Computed values

We ran HSE06 on r2SCAN geometries on an O atom (bonded to 2 Ga and 1 Zn; 2.50 Å from the defect) at an O vacancy (charge 0; the missing O was bonded to 2 In, 1 Ga and 1 Zn; nearest metals Zn at 1.8 Å, In at 1.9 Å, In at 2.7 Å, Ga at 3.3 Å and Ga at 3.5 Å) in melt-quenched amorphous InGaZnO4 (quench rate 270 K/ps) (remark: such values missed their lab check; a learned potential made the glass; includes a lasting rearrangement of the glass) and found that its oxygen-17 quadrupolar coupling C_Q is 5.10 MHz.